Simulation summary

Calculations on gaseous WF5(OH) (name: pentafluoro(hydroxo)tungsten) with ωB97M-V//ωB97X-D3(BJ) (remark: not checked against measurements) yield a vertical IE of 13.80 eV, an adiabatic ionisation energy of 11.91 eV, a vertical electron affinity (VEA) of 2.19 eV, an adiabatic electron affinity of 2.83 eV and a first VDE of the corresponding monoanion of 3.55 eV.
With r2SCAN+rVV10, we obtain for AlMe2Cl adsorbed on fluorinated monoclinic HfO2(001), with 7.6 bridging F per nm² (coverage 0.95 per nm², intact) (remark: not checked against measurements; one of several forms of this termination; the surface is metastable, as it has a lower form) an adsorption energy relative to ½ [AlMe2Cl]2 of -1.43 eV.
Calculations on the aqueous [HfCl3(OH)2(H2O)]⁻ ion (geometry: octahedral, multiplicity: 1) with ωB97M-V/SMD//B3LYP-D4 with no outer waters yield a smallest Wiberg bond order among the Hf–Cl bonds of 0.61, a largest Wiberg index of any bond between hafnium and chlorine of 0.67, a lowest Hf–OH Wiberg bond index of 0.85, a maximum Hf–OH Wiberg bond index of 0.94 and a Hf–OH2 Wiberg bond index of 0.30.
With LDA, we obtain for polar orthorhombic (Pca21) Hf0.5Zr0.5O2 with Yb on 12.5% of the cation sites and compensating vacancies on 3.12% of the O sites (stress-free, one quasi-random Hf14Zr14Yb4O62 cell, single domain, axis 1 the long one and 3 along the polarization as counted from fluorite) (remark: not checked against measurements) an elastic modulus C44 of 68 GPa, an elastic modulus C55 of 68 GPa and an elastic modulus C66 of 97 GPa.